Computed values

RbYbBr3 (Pnma, #62) by DFT (r2SCAN) => ΔHf -2.15 eV/atom
CaRh6Be3B (P-6m2, #187) by DFT (PBE) => ΔHf -0.37 eV/atom
Na5AsS4F2 (Amm2, #38) by DFT (r2SCAN) => ΔHf -1.56 eV/atom
ordered GeTe0.5Se0.5 (R3m, #160) by r²SCAN+rVV10 => ΔHf -0.14 eV/atom
LuHO (F-43m) by r²SCAN+rVV10 => ΔHf -2.52 eV/atom
LaScO2S (Amm2, #38) by DFT (r2SCAN) => ΔHf -3.35 eV/atom
AgAuS (Fd-3m, #227) by r²SCAN+rVV10 => ΔHf -0.01 eV/atom
FeIn2GaSe4 (P1) by r²SCAN+rVV10 => ΔHf -0.44 eV/atom